| crystal | space group | method | result |
|---|---|---|---|
| Bi3B5O12 | Pnma, #62 | r²SCAN+rVV10 | minimum B–O interatomic distance 1.35 Å; minimum Bi–O interatomic distance 2.09 Å |
| V5Rh6Ge | Immm | r²SCAN | minimum V–Rh interatomic distance 2.49 Å; minimum Rh–Ge interatomic distance 2.51 Å; closest V–V contact distance 2.62 Å |
| ZnVAs2O7 | P21/c, #14 | r²SCAN+U | minimum V–O interatomic distance 1.65 Å; minimum As–O interatomic distance 1.67 Å; minimum Zn–O interatomic distance 1.95 Å |
| Sr5Ca | Pmmn | r²SCAN | minimum Sr–Ca interatomic distance 4.21 Å; closest Sr–Sr contact distance 4.21 Å |
| Cu3SnSe3S | Cm, #8 | r²SCAN | minimum Cu–S interatomic distance 2.26 Å; minimum Cu–Se interatomic distance 2.40 Å; minimum Sn–S interatomic distance 2.47 Å |
| C16H2Br2F10N4 | P-1, #2 | r²SCAN+rVV10 | minimum C–H interatomic distance 1.08 Å; minimum C–F interatomic distance 1.33 Å; minimum C–N interatomic distance 1.33 Å; closest C–C contact distance 1.36 Å; minimum C–Br interatomic distance 1.87 Å |
| C10H11Cl4CuN3 | P-1, #2 | r²SCAN+rVV10 | minimum N–H interatomic distance 1.03 Å; minimum C–H interatomic distance 1.08 Å; minimum C–N interatomic distance 1.35 Å; minimum H–Cl interatomic distance 2.02 Å; minimum Cu–Cl interatomic distance 2.24 Å |
| SrNiAl4Si2 | P4/mmm, #123 | r²SCAN | closest Si–Si contact distance 2.39 Å; minimum Ni–Al interatomic distance 2.46 Å; minimum Sr–Si interatomic distance 3.18 Å |
| Ta5Ru6Zn | Cmmm, #65 | r²SCAN | minimum Ta–Ru interatomic distance 2.64 Å; minimum Ru–Zn interatomic distance 2.69 Å |
| SrLaNi2P2 | P-3m1, #164 | r²SCAN | minimum Ni–P interatomic distance 2.29 Å; minimum La–Ni interatomic distance 3.07 Å; minimum Sr–P interatomic distance 3.17 Å |
| Sc12Fe6Bi | Im-3, #204 | r²SCAN | closest Fe–Fe contact distance 2.12 Å; minimum Sc–Fe interatomic distance 2.52 Å; minimum Sc–Bi interatomic distance 3.25 Å |
| Sr2AgGeSi2 | Fmmm, #69 | r²SCAN | closest Si–Si contact distance 2.35 Å; minimum Ge–Si interatomic distance 2.43 Å; minimum Ag–Si interatomic distance 2.49 Å; minimum Sr–Ge interatomic distance 3.31 Å; minimum Sr–Ag interatomic distance 3.36 Å |
| Sc5Au3 | P63/mcm, #193 | r²SCAN | closest Sc–Sc contact distance 2.79 Å; minimum Sc–Au interatomic distance 2.87 Å |
| Cs3LaBi2S6 | C2/m, #12 | r²SCAN+rVV10 | minimum Bi–S interatomic distance 2.86 Å; minimum La–S interatomic distance 2.90 Å; minimum Cs–S interatomic distance 3.45 Å |
| SrGaTcO5 | C2/c, #15 | r²SCAN | minimum Ga–O interatomic distance 1.83 Å; minimum Tc–O interatomic distance 1.88 Å; minimum Sr–O interatomic distance 2.53 Å |
| C4H16N2O10 | P-1, #2 | r²SCAN+rVV10 | minimum H–O interatomic distance 0.99 Å; minimum H–N interatomic distance 1.02 Å; minimum C–H interatomic distance 1.09 Å; minimum C–O interatomic distance 1.25 Å |
| Hf8Zr3 | R-3m, #166 | r²SCAN | closest Hf–Hf contact distance 3.14 Å; closest Zr–Zr contact distance 3.18 Å |
| Ni2Pt3Ag | P4/mmm | r²SCAN | minimum Ni–Pt interatomic distance 2.58 Å; closest Ag–Ag contact distance 2.75 Å |
| Zr4PtC2 | Cmcm | r²SCAN | minimum Zr–C interatomic distance 2.29 Å; minimum Zr–Pt interatomic distance 2.65 Å |
| CsNbWO6 | Imma, #74 | r²SCAN | minimum W–O interatomic distance 1.90 Å; minimum Nb–O interatomic distance 1.96 Å; minimum Cs–O interatomic distance 3.23 Å |
| Cu2RhO2(SeO4) | C2/c | r²SCAN+U | minimum Se–O interatomic distance 1.70 Å; minimum Cu–O interatomic distance 1.91 Å; minimum Rh–O interatomic distance 1.97 Å |
| Sc2Fe3Ru | P63/mmc, #194 | r²SCAN | closest Fe–Fe contact distance 2.46 Å; minimum Fe–Ru interatomic distance 2.56 Å; minimum Sc–Ru interatomic distance 2.93 Å |
| AgIrTe4 | P2/m | r²SCAN+rVV10 | minimum Ir–Te interatomic distance 2.65 Å; minimum Ag–Te interatomic distance 2.74 Å |
| Rb3YF6 | I4/mmm, #139 | r²SCAN | minimum Y–F interatomic distance 2.15 Å; minimum Rb–F interatomic distance 2.60 Å |
| K2MnCl2F2 | I4/mmm | r²SCAN+U | minimum Mn–F interatomic distance 2.16 Å; minimum Mn–Cl interatomic distance 2.51 Å; minimum K–F interatomic distance 2.93 Å |
| Fe2RhIr | P4/mmm, #123 | r²SCAN | minimum Fe–Ir interatomic distance 2.58 Å; minimum Fe–Rh interatomic distance 2.58 Å |
| Cs3InI4 | Cmmm, #65 | r²SCAN+rVV10 | minimum In–I interatomic distance 3.57 Å; minimum Cs–I interatomic distance 3.75 Å |
| MgPd2Sb | P4/mmm, #123 | r²SCAN | minimum Mg–Pd interatomic distance 2.83 Å; minimum Pd–Sb interatomic distance 2.83 Å |
| Li4Pb3O8 | R-3m, #166 | r²SCAN | minimum Li–O interatomic distance 1.86 Å; minimum Pb–O interatomic distance 2.18 Å; closest Li–Li contact distance 2.21 Å |
| La(SH)S | P21/m | r²SCAN | minimum H–S interatomic distance 1.34 Å; minimum La–S interatomic distance 2.88 Å |
| Sr2Rh3Ir | R-3m, #166 | r²SCAN | minimum Rh–Ir interatomic distance 2.70 Å; minimum Sr–Rh interatomic distance 3.15 Å |
| TaVF6 | R-3m, #166 | r²SCAN+U | minimum Ta–F interatomic distance 1.98 Å; minimum V–F interatomic distance 2.07 Å |